DFT results

We ran r²SCAN+rVV10 on the (3 3 1) surface plane of cubic ScAu₂In (Fm-3m) and found that its E_vac − E_F is 4.40 eV.

We ran r2SCAN on tetragonal BaPd₂GeAs (I4/mmm) and found that its bulk modulus B_0 is 82 GPa.

When M'-YTaO4 (P2/c) is calculated with r²SCAN (on a learned potential's structures, which DFT didn't relax again where its forces were small, with any size correction from that potential's own relaxations) (remark: here with no correction for the supercell's size), the 3D O vacancy migration barrier is 2.17 eV.

We ran r²SCAN+rVV10 on MgAl2Te4 (I-4) and found that its shear modulus is 17 GPa and its Young's modulus is 44 GPa.